{"formula": "CuAgBr₂", "sg": "No. 115", "xc": "PET-MAD-S 1.6+D3(BJ) (machine-learned potential)", "V/N [Å³ per atom]": 25.6}
{"formula": "CoPd", "sg": "No. 187", "xc": "GGA-PBEsol", "V/N [Å³ per atom]": 12.8}